PW91 run on WSeTe, 2D slab, bilayer, 0° twist, Te at the hollow site (remark: doubtful) finished: electron affinity = 4.3 eV
HSE06 hybrid DFT run on WS₂, 2D slab, bilayer, one layer rotated by 180°, S at the hollow site finished: electron affinity = 3.8 eV
r2SCAN meta-GGA run on MoTe₂, 2D slab finished: electron affinity = 3.8 eV
HSE06 hybrid DFT run on InSe, 2D slab, bilayer, 0° twist, Se at the hollow site finished: electron affinity = 4.3 eV
r²SCAN+D3(BJ) run on InS, 2D slab finished: electron affinity = 4.4 eV